Calculated properties

Formula & System & Theory & Remark & Result \\
\hline
low-density amorphous InGaZnO$_4$ (5.53 g/cm³) & O atom (bonded to 1 In, 2 Ga and 1 Zn at 1.85 to 2.60 Å), quenched, defect-free, sample ID 3 & r2SCAN meta-GGA & such values missed their lab check; a learned potential made the glass & quadrupole coupling C_Q of ¹⁷O -3.27 MHz; field-gradient asymmetry η 0.33 \\
amorphous 2:1:1 indium-gallium-zinc oxide & O atom (bonded to 1 In and 2 Ga; 3.64 Å from the defect) at an O vacancy holding one H (charge -1; as H on metal; the missing O was bonded to 1 In and 2 Ga; nearest metals Ga at 1.8 Å, In at 2.1 Å, Ga at 2.7 Å, In at 3.2 Å and Zn at 3.3 Å) & HSE06 on r2SCAN geometries & such values missed their lab check; a learned potential made the glass; it may ionize in a larger cell; metals trap two of the electrons, and in HSE06 such forms are almost never as stable as charge +1; includes a lasting rearrangement of the glass & quadrupole coupling C_Q of ¹⁷O 4.76 MHz \\
amorphous 3:1:2 indium-gallium-zinc oxide & O atom (bonded to 4 In; 3.11 Å from the defect) at an O vacancy holding one H (charge +1; as H on metal; the missing O was bonded to 3 In and 1 Zn; nearest metals Zn at 2.0 Å, In at 2.2 Å, In at 2.5 Å, In at 2.5 Å and In at 3.6 Å) & LAK on r2SCAN geometries & such values missed their lab check; a learned potential made the glass & quadrupole coupling C_Q of ¹⁷O 2.05 MHz \\